Calculated properties

| Compound | Symmetry | System | Functional | Remark | Result |
|---|---|---|---|---|---|
| amorphous In-Zn mixed oxide with a molar In-to-Zn ratio of 2:1 | - | O atom (bonded to 4 In; 3.53 Å from the defect) at an O vacancy holding one H (charge -1; as H on metal; the missing O was bonded to 4 In; nearest metals In at 1.7 Å, In at 2.4 Å, In at 2.5 Å, In at 2.5 Å and Zn at 2.8 Å) | DFT-r2SCAN | not checked against measurements; a learned potential made the glass; it may ionize in a larger cell; metals trap two of the electrons, and in HSE06 such forms are almost never as stable as charge +1; includes a lasting rearrangement of the glass; without the cell's charged background, about 0.2 eV higher per unit of positive charge; with the core hole its sign may differ | initial-state chemical shift of the O 1s binding energy from its mean in the defect-free film 0.32 eV; initial-state O 1s core-level shift (CLS) from the same atom's binding energy in the pristine structure 0.01 eV |
| bare h-La₂O₃(0001) | - | Cl atom (in ClH2Si; bonded to Si, and to La of the surface) of reacted SiH2Cl2 (split into ClH2Si (on La and O) and Cl (on La)), 0.83 nm⁻² coverage | PBEsol ΔSCF on r2SCAN+rVV10 geometries | not checked against measurements; other products may be lower; a little less sure, as it converged slowly | EB(Cl 2p3/2) − EB(Cl 2p3/2, Cl bonded to Si in SiH₂Cl₂ gas) -2.14 eV |
| gas-phase dissociative ionization e⁻ + SiCl4(NHMe2) → SiCl4 + HNMe2⁺ + 2 e⁻ | - | - | CCSD(T)//ωB97X-D3(BJ) | not checked against measurements | thermodynamic energy threshold E_thr at 0 K 8.49 eV |
| Si-Si bond scission of the silicon model cluster SiH₃-SiH₃ by F⁻ in water | - | 4 additional explicit H₂O, etchant at 1 mol L⁻¹, associative reaction path | DLPNO-CCSD(T)/CBS//B3LYP-D4 plus ωB97M-V/SMD solvation | this method missed its lab check; the change with temperature is unreliable; rough, as its top isn't a saddle | log10 of the reaction rate per bond in 1/s from the Eyring equation at 80 °C with 1 M etchant -1.6 |
| monoclinic HfO₂ | P2₁/c | complex formed by a substitutional Mg impurity at the Hf site and a substitutional C impurity at the O site, charge -1, spin 1/2, on the O site with 3 Hf at a mean 2.08 Å, about C1 symmetry, nucleus: Hf with 6 O at 1.98 to 2.32 Å and 1 C at 2.47 Å, 2.47 Å from the atom with the most spin | r2SCAN on HSE06 geometries | this charge is never the stable one | spin density integrated over the atom's Voronoi cell 0.056 electrons |
| amorphous Ga-Zn mixed oxide with a molar Ga-to-Zn ratio of 5:1 | - | O atom (bonded to 1 Ga and 2 Zn at 1.82 to 1.94 Å), quenched, defect-free, sample ID 6 | r2SCAN with semicore states | such values missed their lab check; a learned potential made the glass | ¹⁷O quadrupolar coupling constant C_Q 4.95 MHz |
| gaseous FeCpCl | - | name: chloro(cyclopentadienyl)iron | binary-encounter-Bethe (BEB) theory on G0W0 levels//ωB97X-D3(BJ) | not checked against measurements | σ_max (total electron-impact ionization) 18.3 Å²; electron energy at the peak of the ionisation cross section 78 eV |
| the transition state of the gas-phase reaction MoCp2 + Si(OH)(CH3)(OSiH3)2 → MoH(OSi(CH3)(OSiH3)2)Cp2 | - | singlet path; second reactant: a molecular model of a silanol beside a methyl; surface modeled: a low-k organosilicate | ωB97X-D3(BJ) | - | magnitude of ν_imag 1286 1/cm; Hirshfeld fragment charge (first reactant) 0.19 e |
| rhombohedral (R3m) InGaZnO₄ in which 6.25% of the Zn is replaced by Sc ([Sc] = 7.7×10²⁰ cm⁻³) | - | crystalline, separate Ga and Zn layers, periodic dopants (q = 0), undoped r2SCAN cell, w/o SOC | LAK on r2SCAN geometries | not checked against measurements | rms electron–defect scattering matrix element of the dopant multiplied by supercell volume Ω, for q = 0.60 Å⁻¹ at 1.09 eV from the conduction band edge 12 eV Å³ |
| Al₃Sc | Pm3̄m | W randomly substituted for Al, 12.0 defects per 100 lattice sites, i.e. 16% of the Al sublattice, static lattice, directionally averaged | PBEsol + Kubo-Greenwood | - | ρ0 163 μΩ·cm; concentration-normalised residual resistivity of the defects 14 μΩ cm per % of sites |
| clean (100) facet of the cubic polymorph of TaN (distorted structure) | - | surface Ta atom (bonded to 5 N, and to N of the adsorbate; 0.3 Å below the adsorbate-free surface's top heavy atom; Ta-N 2.08 to 2.45 Å, Ta-adsorbate N 1.93 Å) beside reacted W(NtBu)2(NMe2)2 (split into C10H24N3W (on N and Ta) and C2H6N (on Ta)), 0.65 nm⁻² coverage | PBEsol ΔSCF on r2SCAN+rVV10 geometries | its lab check passed, but had no case like this; the thin slab distorts; the surface is metastable, as it has a lower form; the slab is probably too thin, so it may be 0.4 eV off; other products may be lower | Ta 4f7/2 binding energy shift relative to the substrate peak 0.43 eV |
| reaction Ir(MeCp)(chd)* → Ir(cyclo[CH2CHCHCHCHCH])(MeCp)* + H* on Ir(111) precovered with 5.6 CO per nm² | - | 1.61 nm² cell, chd: 1,3-cyclohexadiene | r2SCAN+rVV10//rev-vdW-DF2 | the same calculation in rev-vdW-DF2 missed its lab check on clean surfaces' barriers; it binds differently on the clean surface | change in transition-state energy from the clean surface, with both energies relative to the gas -0.20 eV |
| hexagonal GaN | - | complex formed by a substitutional S impurity at the N site and a substitutional Mn impurity at the Ga site, charge +1, spin 2, about Cs symmetry, nucleus: Mn with 3 N at 1.90 to 1.97 Å and 1 S at 2.34 Å, part of the defect and with the most spin | r2SCAN on HSE06 geometries | transition-metal guests' couplings missed their lab check; the orbital term is left out, and may be large | A_iso(⁵⁵Mn) -22.5 MHz; dipolar part T of the ⁵⁵Mn hyperfine interaction (A∥ = a_iso + 2T) 18.5 MHz |
| TaB₂ | P6/mmm | one extra Zn atom, kick-out configuration on an B site | DFT-r2SCAN | - | local magnetic moment on Zn 0 Bohr magnetons; Ω_rel 20.8 Å³; shortest Zn-B interatomic distance 1.97 Å |
| β-Ga₂O₃ | - | complex formed by interstitial O and a substitutional Hf impurity at the Ga site, charge 0, spin 1/2, on the Ga site with 6 O at a mean 2.00 Å, about C1 symmetry, nucleus: Hf with 7 O at 2.04 to 2.22 Å, part of the defect, 2.08 Å from the atom with the most spin | DD-PBE0 on HSE06 geometries | this charge is never the stable one | spin density integrated over the atom's Voronoi cell -0.013 electrons |
| capacitor at V = 0 (film: wurtzite Al₀.₆₇Sc₀.₃₃N (0001), both electrodes: TiN (111) with Ti termination) | - | 8 cation planes thick, ordered alloy with zigzag chains of the rarer cation, rock-salt TiN strained to fit the film, single domain, with Ga in place of all the outermost cations at its top interface, polarized away from the top interface, at the interface that the polarization points away from | r2SCAN+rVV10 | not checked against measurements; the electrode is strained by up to 5.6%; an interface reacted | interlayer spacing between the last cation layer of the film and the first electrode layer 2.36 Å; electrode rumpling (first atomic layer) 0.07 Å; Bader charge per unit area of the electrode half nearer the interface 9.40 e/nm²; average net Bader charge of the outermost N in the film -1.69 e; max. height of film N above the film's terminating cation layer 0.92 Å |
| SiO₂/Si₃N₄ | - | N atom (bonded to 1 H at 1.01 Å and 2 Si at 1.70 Å; 3.1 Å from the defect's centre; 4.2 Å into the amorphous Si3N4 from the interface) at a Si dangling bond (backed by three N) with added Br (charge 0; 2.6 Å into the amorphous Si3N4 from the interface) in a stack | r2SCAN ΔSCF on HSE06 geometries | atoms' shifts narrowly missed their lab check; one small model of the interface | nitrogen 1s binding energy minus its average over the interior of the amorphous Si₃N₄ lacking the defect 0.13 eV |
| single-silanol-terminated (101) surface of α-cristobalite SiO₂ with a hydroxyl density of 4.9 nm⁻² | - | etch step (*O)3SiBr + HF(g) → (*O)3SiF + HBr(g) (HF replacing Br), simulation cell of 1.63 nm² | HSE06-D3(BJ)//r2SCAN+rVV10 | not checked against measurements | adsorption energy E_ads before reaction (negative = exothermic) -0.58 eV |
| NiSi | Pnma | pair of carbon atoms substituting for nickel in off-center positions, MnP structure type, 96-site cell, pair separation 1.56 Å (site separation 2.65 Å), no common host neighbour, one C with 3 Si neighbours, the other C with 3 Si and 1 Ni neighbours | DFT-r2SCAN | - | excess relaxation volume of the pair over the two separated defects combined -0.5 Å³; maximum displacement d_max of the host atoms 0.44 Å; lower of the 2 distinct C Bader charges -1.91 e; higher of the 2 different partial charges on carbon from Bader analysis -1.87 e; nearest-neighbor C–Si distance (smaller of 2 distinct values) 1.89 Å; shortest C-Si interatomic distance, higher of 2 distinct values 1.93 Å |
| the aqueous cleavage of the Si-C bond of Si(OH)3-CH2F (a cluster model of a low-k film, as made or after a plasma) by water | - | 3 further explicit waters, in pure water, associative path | r2SCAN-D4/SMD//B3LYP-D4 | this method missed its lab check; the change with temperature is unreliable | log10(k_Eyring/s⁻¹) per bond at 80 °C in pure water -12.9; log10(k_Eyring/s⁻¹) per bond at 160 °C in pure water -9.9 |
| complex of SiF(CH₃)₃ with Al(CH₃)₂F formed when SiF₂(CH₃)₂ and Al(CH₃)₃ exchange ligands in the gas phase | - | spin multiplicity 1 | ωB97X-D3(BJ) | - | Si–F separation for the bond that undergoes scission in the reaction 3.16 Å; Si–F Mayer BO (bond cleaved in the reaction) 0.03; Al–C separation for the bond that undergoes scission in the reaction 3.89 Å; Al–C Mayer BO (bond cleaved in the reaction) 0.00; Si-C bond distance (bond that forms during the reaction) 1.85 Å; Si-C MBO (bond formed on reaction) 1.19 |
| C_i defect near the interface of nitrided SiO₂ on the (112̄0) face of 4H-SiC | - | 0.9 Å into the 4H-SiC from interface 2, bonded to 1 O at charge +2, bonded to 1 N + 3 Si at charge -2 | TASK | one site in one model; shallow levels aren't counted; includes a wider rearrangement of the stack; its depth differs with its charge | stable charge state at the VBM of 4H-SiC 2 e; equilibrium defect charge with EF aligned to the bottom of the conduction band of 4H-SiC -2 e |
| polar orthorhombic (Pca21) HfO₂ with Sr on 6.25% of the cation sites and Ta on 12.5% of the cation sites | - | cell and ions relaxed to zero stress, single Hf₂₆Ta₄Sr₂O₆₄ SQS cell | DFT-HSE06 | not checked against measurements | Hill-averaged bulk modulus 187 GPa; shear modulus (Voigt–Reuss–Hill average) 100 GPa |
| gaseous LaCl2I | - | name: dichloroiodolanthanum | binary-encounter-Bethe (BEB) theory on G0W0 levels//ωB97X-D3(BJ) | not checked against measurements | electron-impact ionization rate constant (Maxwellian EEDF, Te = 2 eV) 7.3e-16 m³/s; electron-impact ionization rate constant (Maxwellian EEDF, Te = 3 eV) 5.7e-15 m³/s; electron-impact ionization rate constant (Maxwellian EEDF, Te = 5 eV) 3.3e-14 m³/s; electron-impact ionization rate constant (Maxwellian EEDF, Te = 10 eV) 1.5e-13 m³/s |
| Mo₃Si | Pm3̄n | Ti diffusing by the vacancy mechanism, occupying the Mo lattice site, associated with a missing Mo atom | RPBE on r2SCAN geometries | the same calculation in r2SCAN missed its lab check | activation energy for diffusion with a frozen-in vacancy concentration 2.98 eV |
| gaseous Si(OEt) | - | name: ethoxosilicon | G0W0@ωB97X-D3(BJ)//ωB97X-D3(BJ) | not checked against measurements | BE of occupied level 7 (levels counted from the highest, degeneracies grouped) 13.9 eV; BE of occupied level 8 (levels counted from the highest, degeneracies grouped) 14.3 eV; BE of occupied level 9 (levels counted from the highest, degeneracies grouped) 15.0 eV; BE of occupied level 10 (levels counted from the highest, degeneracies grouped) 16.5 eV; BE of occupied level 11 (levels counted from the highest, degeneracies grouped) 17.7 eV; BE of occupied level 12 (levels counted from the highest, degeneracies grouped) 21.0 eV |
| gas-phase proton-transfer reaction Hf(CH₃O)₄ + N₂H₄ → Hf(NH₂NH)(CH₃O)₃ + CH₃OH | - | - | ωB97X-D3(BJ) | - | ΔS_rxn at 298 K and 1 bar 11.3 J/(mol K); zero-point energy correction to the reaction enthalpy -1.7 kJ/mol |
| interstitial F at the coincidence interface of B20 CoSi(001) with bcc Ta(110) | - | lowest-energy site, 1 solute atom per 1.15 nm², 6:15 coincidence of surface unit cells, 1° in-plane rotation, Ta strained by 2.7% and -3.2% | DFT-r2SCAN | an idealized interface, with no sites tried inside the Ta; r2SCAN probably overstates its magnetism; may not be fully relaxed; the host has moments that may be an artifact; the interface was relaxed in a higher electronic state | shortest F-Ta distance from the solute 2.09 Å; Bader charge of the fluorine solute -0.86 e; Hirshfeld magnetic moment on the F solute atom 0.00 Bohr magnetons; V_Vor(F solute) 12.5 Å³ |
| a-InGaZnO (In:Ga:Zn = 4:1:1) | - | Ga atom (neighbours O at 1.83, 1.90 and 1.94 Å; nearest metal In at 2.66 Å; 3.15 Å from the defect) with the most spin in its sphere at an O vacancy holding one H (charge 0; as H on metal; the missing O was bonded to 3 In; nearest metals In at 1.9 Å, In at 2.3 Å, In at 2.8 Å, In at 3.1 Å and Ga at 3.1 Å) | LAK on r2SCAN geometries | not checked against measurements; a learned potential made the glass; the structure isn't a minimum in HSE06; the isotropic part lacks core polarization; this form is never the stable one in HSE06 | ⁶⁹Ga isotropic hyperfine coupling constant 1064 MHz; ⁶⁹Ga hyperfine tensor eigenvalue closest to zero 1004 MHz; ⁶⁹Ga hyperfine coupling Ayy (intermediate-magnitude principal value) 1011 MHz; largest-magnitude ⁶⁹Ga A-tensor principal component 1178 MHz |
| the aqueous cleavage of the Si-O bond of Si(OH)3-OSi(NH2)3 (a cluster model of silicon oxynitride) by acid hydrolysis with H3O⁺ | - | 3 further explicit waters, etchant at 1 mol/L, associative path | PBE0-D3(BJ)/SMD//B3LYP-D4 | this method missed its lab check | effective activation Gibbs energy at 25 °C (maximum rise above the lowest preceding minimum, reactants included) 103.9 kJ/mol; log10 of the reaction rate per bond in 1/s from the Eyring equation at 25 °C with 1 M etchant -5.4 |
| Ta₂AlC | P6₃/mmc | Ti diffusing by the vacancy mechanism, starting from Ti_Al + V_Al, lowest-energy pair with Ti moved to the Ta site | RPBE on r2SCAN geometries | the same calculation in r2SCAN missed its lab check; diffusion in real samples may be far faster | activation energy of diffusion with equilibrium vacancies, referenced to bulk Al 3.86 eV |
| aqueous cleavage of the Si-H bond of SiH-H on an edge of a ten-atom cage cut from silicon and capped with H, as on a (100) face (a cluster model of silicon) by F⁻ with NH4⁺ | - | 3 extra explicit H2O, [preassociated etchant] = 1 M, direct route, no adduct | ωB97M-V/SMD//B3LYP-D4 | this method missed its lab check; the change with temperature is unreliable; a lower path may exist | effective activation Gibbs energy at 80 °C (maximum rise above the lowest preceding minimum, reactants included) 104.8 kJ/mol; log10(k_Eyring/s⁻¹) per bond at 80 °C with 1 mol/L pre-associated etchant -2.6 |